Calculated properties

We ran DFT-PBEsol on CdHg2Zn3Se6 (space group P3m1) (remark: doubtful) and found that its lattice thermal conductivity along the c axis at 300 K is 0.484 W/(m K). When Ag4Al (space group Immm) (at 10 GPa) is calculated with DFT-PBEsol, the density of states within about 0.2 eV of the Fermi level is 0.235 states/eV per atom. We ran DFT-PBEsol on In3AlNAs3 (space group Cm) (on the lattice of In3AlNP3) (remark: without LO-TO splitting) and found that its top optical phonon is 507 cm⁻¹. When V$_2$TaS$_6$ (space group No. 148) is calculated with DFT (LDA) (remark: doubtful: it includes the strain energy of another functional's geometry), the energy of formation is -1.05 eV per atom. When Sc2InGaO6 (space group P-3m1) (-3% uniaxial strain along [0001]) is calculated with SG4, the volume is 12.0 Å³ per atom. When TaSi$_4$GeC$_4$ (space group No. 8) is calculated with DFT-PBEsol, the calculated band gap is 0.00 eV. When La2IrGaSb (space group P4/mmm) (on the lattice of La2CoGaSb) is calculated with DFT (r2SCAN), the density of states within about 0.2 eV of the Fermi level is 0.398 states/eV per atom. When Co$_2$Mo (space group No. 63) is calculated with DFT-PBEsol, the density of states within about 0.2 eV of the Fermi level is 1.114 states/eV per atom. When TiHf2Nb3C3 (space group R3) is calculated with DFT-PBEsol, the density of states within about 0.2 eV of the Fermi level is 0.974 states/eV per atom. When VSe$_2$ (space group No. 160) (at 2 GPa) is calculated with HSE06+D3(BJ), the largest spin moment on one atom is 1.141 μB. We ran DFT (r2SCAN) on SnCdCu$_2$SSe$_3$ (space group No. 8) (+2% uniaxial strain along [010]) and found that its lowest optical phonon at the zone centre (negative if imaginary) is 50.82 cm⁻¹. When HgNaCsS$_2$ (space group No. 119) is calculated with DFT-PBEsol, the bulk modulus is 24 GPa. When Ba2AsI (space group R-3m) is calculated with DFT-PBEsol (remark: doubtful), the hole mass (harmonic mean over directions) is 1.100 m_e. We ran DFT (r2SCAN) on Ta6Cd3Ag (space group Amm2) and found that its lowest optical phonon at the zone centre (negative if imaginary) is 46.13 cm⁻¹. When NaAuTe (space group F-43m) is calculated with AM05, the shear modulus (Hill average) is 15.54 GPa, the Young's modulus (Hill average) is 42.04 GPa, the elastic constant C11 is 59.97 GPa, the elastic constant C12 is 41.52 GPa, the elastic constant C44 is 22.04 GPa and the Poisson's ratio (Hill average) is 0.353. When Cu$_3$Ag$_2$Ge (space group No. 166) is calculated with DFT (r2SCAN), the energy of formation is 0.04 eV per atom. We ran DFT-PBEsol on YNi3Si2 (space group Cmmm) and found that its energy of formation is -0.76 eV per atom. We ran r2SCAN+D3(BJ) on Be$_2$Li$_3$NaS$_4$ (space group No. 8) and found that its mean electronic relative permittivity is 4.136 and its long-wavelength refractive index (mean over directions) is 2.034. When Be$_7$CdS$_5$Se$_3$ (space group No. 156) is calculated with r2SCAN+D3(BJ)-ATM, the mean electronic relative permittivity is 5.317, the long-wavelength refractive index (mean over directions) is 2.306 and the birefringence (extraordinary less ordinary index) is 0.050. We ran DFT-PBEsol on RhAcH$_6$ (space group No. 166) (-1% biaxial strain in the (0001) plane) and found that its lowest optical phonon at the zone centre (negative if imaginary) is 88.35 cm⁻¹. When AlMo$_2$ (space group No. 63) is calculated with r2SCAN+D3(BJ), the energy of formation is -0.14 eV per atom. We ran r2SCAN+D3(BJ) on hexagonal Sb$_2$Te (space group No. 164) (+1% biaxial strain in the (0001) plane) and found that its volume is 31.9 Å³ per atom. When CdZn$_3$P$_8$ (space group No. 1) is calculated with DFT (r2SCAN), the mean electronic relative permittivity is 8.956 and the long-wavelength refractive index (mean over directions) is 2.993. We ran DFT (r2SCAN) on AlGa$_2$NSb$_2$ (space group No. 156) and found that its density of states within about 0.2 eV of the Fermi level is 0.177 states/eV per atom.